* BN (P-6m2, No. 187), nanosheet, 3-layer slab: HSE06@PBE ionization potential (IP) 6.59 eV
* YSc2N3(010) slab (Immm, No. 71), thickness t = 9.3 Å: PBEsol ionization potential (IP) 3.36 eV
* BaNCSCl(010) slab (P21/m, No. 11), thickness t = 4.6 Å: PBEsol+D3 ionization potential (IP) 6.45 eV
* Sn2GeSe6 (C2/m, No. 12), nanosheet, thickness 1 layer: HSE06@PBE ionization potential (IP) 6.28 eV
* In2TeSe (R3m, No. 160), nanosheet, thickness 1 layer: PBE+D3(BJ) (remark: doubtful) ionization potential (IP) 5.31 eV
* Si2CGe (Pmc21), (110) surface, 15.1 Å film: PBE+D3 ionization potential (IP) 4.87 eV
* Pb2SSe (R-3m), (11-20) surface, 8.6 Å film: r2SCAN ionization potential (IP) 4.76 eV
* θ-Al2O3 (C2/m), (100) surface, 17.4 Å film: PBE ionization potential (IP) 6.82 eV